DFT results

According to DFT-PBE, Si substituting for N in Zr3N4 (space group I41/amd) (1 in 16) has a calculated largest Eg near the Fermi energy of 0.296 eV and a calculated energy gap between occupied and unoccupied states of 0.000 eV. Measurements on undoped Zr3N4 (cubic (c-Zr3N4), I-43d) find a band gap of 1.6 eV.